crystal	symmetry	case	method	result
Ta₃Ti₃WCo₅	Imm2	-	EAM (force field)	polycrystalline shear wave velocity 1.843 km s⁻¹; Debye temperature from elastic constants 253.1 K
Ti₃Pd₂(110) slab	P4/mmm	4.0 Å thick film	r2SCAN+rVV10	D(E) averaged from about 0.2 eV below to about 0.2 eV above E_F 1.066 states/eV per atom; spin polarization ratio near the Fermi energy 32.41 %; largest on-site spin moment 1.042 μB
rhombohedral BaBiO₃(112̄0) slab	-	6.2 Å thick film	hybrid DFT (HSE06)	theoretical bandgap energy 2.03 eV
ZrCuSn(010) slab	Pnma	6.5 Å thick film	DFT (r2SCAN)	vacuum work function 4.20 eV